When interstitial Al in 4H-SiC (P63mc) (4H polytype, charge +1, no free-carrier scattering, 1e20 defects/cm³, averaged over directions) is calculated with HSE06 (partly with r2SCAN force constants) + T-matrix and Boltzmann transport (remark: the same calculation in r2SCAN missed its lab check on dopants that give free carriers; the defect's scattering is probably a little low; from a small supercell, whose images affect the defect strongly), the κ_L at 200 K is 376 W/m·K, the κ_L at 400 K is 153 W/m·K and the κ_L at 600 K is 103 W/m·K. We ran r2SCAN molecular dynamics on a recoiling Te atom in Sb2Te3 (tetradymite structure, bonded to 6 Sb, 140-atom cell at 0 K, at r2SCAN+rVV10's lattice, kicked along [-0.35 1 -0.65 0.03], 36° from pointing at a bonded neighbour, on a line that passes 0.9 Å from the Te atom 4.2 Å ahead, one trajectory after a recoil of 10.9 eV) and found that its recoil atom kinetic energy after 80.47 fs is 0.56 eV, its recoil atom kinetic energy after 115.93 fs is 0.08 eV, its recoil atom kinetic energy after 175.35 fs is 0.11 eV, its recoil atom kinetic energy after 265.35 fs is 0.52 eV, its recoil atom kinetic energy after 392.85 fs is 1.19 eV and its recoil atom kinetic energy after 587.85 fs is 0.37 eV.